Simulation summary

| formula | symmetry | theory | remark | result |
|---|---|---|---|---|
| ScHf4Ti4N11 | C2/m | DFT-r2SCAN | - | density 7.88 g/cm³; decomposition energy (negative if stable) 54 meV atom⁻¹; cohesive energy 6.90 eV per atom; density of states at the Fermi level 0.24 per eV per atom |
| KSm2AsS2 | P-3m1 | DFT-HSE06 | 4f levels left out | computed Eg (direct) 2.04 eV; computed band gap including spin-orbit coupling 1.12 eV |